amorphous InGaZnO4 (cooled at 270 K/ps), Zn atom (bonded to 5 O; to 4 O without the defect; 3.47 Å from the defect) at an O vacancy holding one H (charge -1; as H on metal; the missing O was bonded to 2 In and 2 Zn; nearest metals Zn at 1.9 Å, In at 2.0 Å, In at 2.5 Å, Zn at 2.8 Å and In at 3.5 Å)
functional: DFT (r2SCAN)
remark: not checked against measurements; a learned potential made the glass; metals trap two of the electrons, and in HSE06 such forms are almost never as stable as charge +1; includes a lasting rearrangement of the glass; without the cell's charged background, about 0.2 eV higher per unit of positive charge; with the core hole its sign may differ
initial-state Zn 1s core-level shift (CLS) from the mean Zn binding energy in the defect-free film: -0.14 eV
ΔEB(Zn 1s, initial state) with respect to the same site in the defect-free cell: -0.43 eV